DFT results

- CaZnN (P4_2/mmc): DFT (PBEsol) in-plane ρλ product 8.909 10⁻¹⁶ Ω m², Poisson's ratio from the Hill-averaged bulk and shear moduli 0.254, longitudinal wave speed cL in a polycrystal 5.828 km/s, vt (polycrystal) 3.348 km/s, Debye temperature from elastic constants 439.8 K